Computed values

Calculations on a (100)-oriented surface of Sr-Mg-Pt-Sn compound SrMgPt2Sn (I-4m2, No. 119) (slab thickness = 4.3 Å) with PBEsol yield a work function of 3.25 eV. Calculations on a neutral In vacancy (4-fold site) in BaAuIn3 (I4mm) (25-atom cell) with HSE06 yield a density of states within about 0.4 eV of the Fermi level of 0.383 states/eV per atom. Calculations on a substitutional selenium impurity at the zinc site in chalcopyrite ZnSnAs2 (sublattice concentration 1/10) with MS-PBEl (remark: doubtful: it includes the strain energy of another functional's geometry) yield a substitution energy of 2.11 eV. Calculations on a neutral argon interstitial defect in Ti8PdSi2Sb4 (C2, No. 5) (pure-element reservoirs, 30-atom supercell) with SevenNet-l3i5 (machine-learned potential) yield a formation energy of 0.96 eV. With rVV10, we obtain for the bismuth telluride Bi3Te4 (R-3m, No. 166) a volume of 36.0 Å³/atom. With PBEsol, we obtain for a neutral phosphorus vacancy in hafnium phosphide Hf3P (Cmcm, No. 63) (periodic cell with 24 atoms) a density of states within about 0.4 eV of the Fermi level of 0.758 states/eV per atom. Calculations on a (001)-oriented surface of palladium selenide Pd5Se4 (P21/c, No. 14) (slab thickness = 10.8 Å) with PET-OMAD-S (machine-learned potential) yield a surface energy of 0.68 J/m2. With HSE06, we obtain for a (101)-oriented surface of La-Y-Au compound LaYAu4 (P4/mmm, No. 123) (slab thickness = 10.4 Å) (remark: doubtful: it includes the strain energy of another functional's geometry) a surface energy of 1.16 J/m2. Calculations on a neutral Mo-on-Te antisite (site 4 of 6) in TiMo3S2Te6 (P3m1) (36-atom cell, from the pure elements) with PET-OMAD-S (machine-learned potential) (remark: doubtful: it includes the strain energy of another functional's geometry) yield a formation energy of 4.05 eV. Calculations on a neutral potassium vacancy in potassium magnesium tin telluride K2MgSnTe4 (I-42m, No. 121) (periodic cell with 32 atoms) with HSE06 yield a theoretical widest gap near the Fermi level of 1.484 eV and a largest spin moment on one atom of 0.055 μB. Calculations on a neutral Ta vacancy in Hf2TaMoSi2 (Pmc21) (24-atom cell, from the pure elements) with PBEsol yield a formation energy of 3.42 eV. Calculations on a (110)-oriented surface of palladium thallium chloride PdTl2Cl6 (Fm-3m, No. 225) (slab thickness = 13.7 Å) with r2SCAN yield an electron affinity of 6.23 eV. With r2SCAN, we obtain for a neutral iron-on-gallium antisite defect in Fe-Ga compound FeGa4 (Im-3m, No. 229) (periodic cell with 25 atoms) a mean outward shift of the defect site's first shell of neighbours of 0.069 Å and a largest shift of a host atom of 0.350 Å. Calculations on a (11-20)-oriented surface of In2Ga3PSb4 (R3m, No. 160) (slab thickness = 6.5 Å) with HSE06 yield an ionization potential of 5.12 eV. Calculations on In3Bi3TeSe5 (Cm, No. 8) with HSE06 yield a volume of 31.1 Å³/atom. Calculations on a neutral Au-on-Ru antisite (site 2 of 3) in Ru5AuGa6 (Immm) (24-atom cell) with r2SCAN (remark: doubtful: the result may have an error that comes from the set-up or the analysis) yield a mean outward shift of the defect site's first shell of neighbours of 0.037 Å.